First-principles data

monoclinic Ga$_{3}$AsSb$_{2}$ in Pm, monoclinic, tin replacing gallium (site 3 of 6), 1-in-12 replacement by PBE => computed occupied-unoccupied gap 0.000 eV
trigonal Mo$_{4}$S$_{3}$Se$_{2}$Te$_{3}$ in P3m1, trigonal by PBE+D3(BJ) => computed occupied-unoccupied gap 0.000 eV
monoclinic CdZnSSe in Cm, monoclinic, neutral native cadmium interstitial, supercell size: 36 atoms by PBE => computed occupied-unoccupied gap 0.000 eV
MoSTe in R3m, As substituting for S, 25% As by r2SCAN+D3(BJ) => computed occupied-unoccupied gap 0.000 eV
half-Heusler lanthanum platinum bismuthide, neutral interstitial hydrogen, supercell size: 24 atoms by PBE => computed occupied-unoccupied gap 0.000 eV
rock-salt scandium(III) nitride, sulfur replacing nitrogen, S doping level: 3.7% by PBE => computed occupied-unoccupied gap 0.000 eV
monoclinic In$_{5}$P$_{3}$As$_{2}$ in Cm, monoclinic, germanium replacing arsenic (site 2 of 2), 1-in-6 replacement by PBE => computed occupied-unoccupied gap 0.000 eV
Ge9Si7 in P3m1, P substituting for Si (site 6 of 7), 1 in 21 by GFN1-xTB (tight binding) => computed occupied-unoccupied gap 0.000 eV
In2GaP2Sb in P3m1, Mg substituting for In (next to 3 P and 1 Sb), 12.5% Mg by r²SCAN => computed occupied-unoccupied gap 0.000 eV
rhombohedral Zn$_{2}$SSe in R3m, rhombohedral, chlorine replacing sulfur (site 2 of 2), 1-in-8 replacement by r²SCAN => computed occupied-unoccupied gap 0.000 eV
HgZnS2 in P3m1, Sb substituting for S (site 3 of 8), 12.5% Sb by PBEsol => computed occupied-unoccupied gap 0.000 eV
In3Ga3P2As4 in P2, C substituting for P, 1 in 4 by PBE+D3 => computed occupied-unoccupied gap 0.000 eV
monoclinic SnSi$_{2}$Ge$_{3}$ in Cm, monoclinic, neutral tin-on-silicon antisite defect (next to 2 Ge, 1 Si and 1 Sn), supercell size: 36 atoms by PBE => computed occupied-unoccupied gap 0.103 eV
monoclinic InGa$_{6}$AlN$_{8}$ (indium gallium aluminum nitride) in Pm, monoclinic, carbon replacing nitrogen (site 6 of 8), C doping level: 12.5% by HSE06 => computed occupied-unoccupied gap 0.000 eV
BiSb3Se3Te3 in Cm, neutral Te interstitial, 30-atom cell by vdW-DF-cx => computed occupied-unoccupied gap 0.109 eV
rhombohedral BaNiSe$_{2}$ (barium nickel selenide) in R$\bar{3}$m, rhombohedral, antimony replacing selenium, 1-in-16 replacement by PBEsol (remark: doubtful: the moment doesn't fit the electron count, so bands are partly filled on this k-mesh) => computed occupied-unoccupied gap 0.000 eV
trigonal WMo$_{3}$S$_{6}$Se$_{2}$ in P3m1, trigonal by GFN1-xTB (tight binding) (remark: doubtful: it relaxed to a cell whose proportions differ from the given one's by over 8%) => computed occupied-unoccupied gap 0.107 eV
monoclinic SnPtS$_{4}$ (tin platinum sulfide) in P2/m, monoclinic, bromine replacing sulfur (next to 1 Pt and 2 Sn), 1-in-16 replacement by PBE+D3(BJ) => computed occupied-unoccupied gap 0.000 eV
trigonal Al$_{2}$NP in P3m1, trigonal, silicon replacing nitrogen (site 1 of 3), 1-in-9 replacement by LDA => computed occupied-unoccupied gap 0.000 eV
InGa3Al2P6 in R3, neutral Al vacancy (site 1 of 2), 24-atom cell by WC => computed occupied-unoccupied gap 0.000 eV
Ca2SnP2Cl2 in Pm, Si substituting for P (site 2 of 4), 25% Si by LDA => computed occupied-unoccupied gap 0.000 eV
Ga4AsN3 in P-43m, Al substituting for Ga, 1 in 16 by PBE => computed occupied-unoccupied gap 0.000 eV
cubic Eu$_{3}$Sb$_{5}$O$_{12}$ in I$\bar{4}$3m, cubic by HSE06 => computed occupied-unoccupied gap 2.156 eV, maximum atom-resolved spin moment 5.891 Bohr magnetons
CdHg2Se3 in P3m1 by revPBE => computed occupied-unoccupied gap 0.000 eV